DFT results

r2SCAN+rVV10 gives CrTaSe5 [P21/m] an exfoliation energy normalised by in-plane area of 27.7 meV/Å², an energy of exfoliation of 73 meV per atom, a monolayer DOS at EF of 0.23 per eV per atom, a band overlap energy of an isolated layer of 0.30 eV and a monolayer work function of 4.85 eV. r2SCAN+rVV10 predicts that Zr3NbS8 [R-3m] has an exfoliation energy normalised by in-plane area of 17.8 meV/Å², an energy of exfoliation of 67 meV per atom, an exfoliation energy E_exf referenced to a more stable stacking sequence of 19.6 meV/Å², a monolayer DOS at EF of 0.23 per eV per atom and a monolayer work function of 5.55 eV. r2SCAN+rVV10 gives Ca3HgBr8 [R-3m] an exfoliation energy normalised by in-plane area of 10.7 meV/Å², an energy of exfoliation of 54 meV per atom and an ionization potential of the 2D sheet of 7.53 eV. r2SCAN+rVV10 gives BaCaZn [Cmcm] an exfoliation energy normalised by in-plane area of 43.4 meV/Å², an energy of exfoliation of 143 meV per atom, a monolayer DOS at EF of 0.91 per eV per atom, a monolayer work function of 2.41 eV and a vertical distance between the top and bottom atoms of a layer of 8.38 Å.